First-principles data

amorphous InGaZnO4 cooled from the melt at 3 K/ps, O atom (bonded to 1 In, 1 Ga and 1 Zn; 2.86 Å from the defect) at an O vacancy holding one H (charge -1; as H on metal; the missing O was bonded to 1 In, 1 Ga and 2 Zn; nearest metals Ga at 1.7 Å, Zn at 1.9 Å, In at 2.4 Å, Zn at 2.5 Å and Ga at 3.5 Å) by LAK on r2SCAN geometries (remark: such values missed their lab check; a learned potential made the glass; it may ionize in a larger cell; metals trap two of the electrons, and in HSE06 such forms are almost never as stable as charge +1) -> ¹⁷O NMR quadrupolar coupling parameter C_Q 4.50 MHz